| Formula | System | Functional | Remark | z_max(molecules) − z_max(uncoated surface), excluding H atoms [Å] |
|---|---|---|---|---|
| Si(111) surface whose outermost atoms are each bonded to one terminal H | ordered monolayer of the alkene C12H7F17 (Si-H* + R-CH=CH2 → Si-CH2CH2R*, R = 1H,1H,2H,2H-perfluorodecyl), 2.61 molecules per nm², 1 per cell | rev-vdW-DF2 | this kind of calculation missed its lab check | 12.4 |
| unmodified platinum (111) | ordered monolayer of the thiol C12H10S (R-SH → RS* + ½ H2, R = biphenyl-4-yl), 3.75 molecules per nm², 1 per cell | rev-vdW-DF2 | this kind of calculation missed its lab check | 8.3 |
| (-111) face of bare monoclinic HfO2 | ordered monolayer of the thiol C2H6S (R-SH → RS* + H*, R = ethyl, H* on a surface anion), 2.29 molecules per nm², 1 per cell | rev-vdW-DF2 | this kind of calculation missed its lab check | 2.1 |
| (-111) face of bare monoclinic ZrO2 | ordered monolayer of the carboxylic acid C7H6O2 (R-COOH → RCOO* + H*, R = phenyl, H* on a surface anion), 2.25 molecules per nm², 1 per cell | rev-vdW-DF2 | this kind of calculation missed its lab check | 3.5 |
| unmodified molybdenum (110) | ordered monolayer of the phosphonic acid C6H6F9O3P (R-PO(OH)2 → RPO3H* + ½ H2, R = 1H,1H,2H,2H-perfluorohexyl), 3.58 molecules per nm², 1 per cell | rev-vdW-DF2 | this kind of calculation missed its lab check | 10.6 |
| bare Au(111) | ordered monolayer of the carboxylic acid C5H10O2 (R-COOH → RCOO* + ½ H2, R = butyl), 4.58 molecules per nm², 1 per cell | rev-vdW-DF2 | this kind of calculation missed its lab check; without the herringbone reconstruction | 7.1 |
| unmodified ruthenium (0001) | ordered monolayer of the sulfonic acid C18H38O3S (R-SO3H → RSO3* + ½ H2, R = octadecyl), 4.54 molecules per nm², 2 per cell | rev-vdW-DF2 | this kind of calculation missed its lab check | 20.8 |
| unmodified copper (111) | ordered monolayer of the thiol C12H10S (R-SH → RS* + ½ H2, R = biphenyl-4-yl), 5.21 molecules per nm², 2 per cell | rev-vdW-DF2 | this kind of calculation missed its lab check; without the metal adatoms that real thiolates bind | 10.4 |
| bare α-Al2O3(0001) | ordered monolayer of the alcohol C10H5F17O (R-OH → RO* + H*, R = 1H,1H,2H,2H-perfluorodecyl, H* on a surface anion), 3.41 molecules per nm², 2 per cell | rev-vdW-DF2 | this kind of calculation missed its lab check | 12.6 |
| bare Ag(111) | ordered monolayer of the thiol C12H26S (R-SH → RS* + ½ H2, R = dodecyl), 4.63 molecules per nm², 1 per cell | rev-vdW-DF2 | this kind of calculation missed its lab check; without the metal adatoms that real thiolates bind | 14.5 |
| uncoated TiN(100) substrate | ordered monolayer of the thiol C12H10S (R-SH → RS* + ½ H2, R = biphenyl-4-yl), 3.74 molecules per nm², 1 per cell | rev-vdW-DF2 | this kind of calculation missed its lab check | 8.7 |
| unmodified tungsten (110) | ordered monolayer of the alcohol C8H18O (R-OH → RO* + ½ H2, R = octyl), 4.72 molecules per nm², 1 per cell | rev-vdW-DF2 | this kind of calculation missed its lab check | 10.0 |
| uncoated Cu2O(111) substrate | ordered monolayer of the thiol C11H25NS (R-SH → RS* + H*, R = 11-aminoundecyl, H* on a surface anion), 3.23 molecules per nm², 1 per cell | rev-vdW-DF2 | this kind of calculation missed its lab check; a non-stoichiometric surface may be more stable; includes a rearrangement of the surface | 10.9 |
| unmodified cobalt (0001) | ordered monolayer of the carboxylic acid C9H18O2 (R-COOH → RCOO* + ½ H2, R = octyl), 4.76 molecules per nm², 1 per cell | rev-vdW-DF2 | this kind of calculation missed its lab check | 11.1 |
| β-Si3N4(0001) with OH at 6.0 × 10¹⁴ cm⁻² and NH at 6.0 × 10¹⁴ cm⁻² | ordered monolayer of the aminosilane C15H35NSi (O-H* + R-SiMe2(NMe2) → O-SiMe2R* + HNMe2, R = undecyl), 2 molecules per nm², 1 per cell | rev-vdW-DF2 | this kind of calculation missed its lab check | 7.9 |
| hydroxylated α-quartz SiO2(0001) (9.7 geminal silanols/nm²) | ordered monolayer of the aminosilane C6H17NSi (O-H* + R-SiMe2(NMe2) → O-SiMe2R* + HNMe2, R = ethyl), 3.25 molecules per nm², 2 per cell | rev-vdW-DF2 | this kind of calculation missed its lab check | 4.1 |
| clean TiO2 anatase (101) | ordered monolayer of the phosphonic acid C11H25O3P (R-PO(OH)2 → RPO3H* + H*, R = undecyl, H* on a surface anion), 3.45 molecules per nm², 2 per cell | rev-vdW-DF2 | this kind of calculation missed its lab check | 11.4 |
| (001) face of bare monoclinic WO3 | ordered monolayer of the sulfonic acid C12H26O3S (R-SO3H → RSO3* + H*, R = dodecyl, H* on a surface anion), 3.69 molecules per nm², 2 per cell | rev-vdW-DF2 | this kind of calculation missed its lab check; protons moved, so the layer isn't quite the equation's product | 11.3 |
| bare Ta(110) | ordered monolayer of the phosphonic acid C12H27O3P (R-PO(OH)2 → RPO3* + H2, R = dodecyl), 4.35 molecules per nm², 1 per cell | rev-vdW-DF2 | this kind of calculation missed its lab check | 15.4 |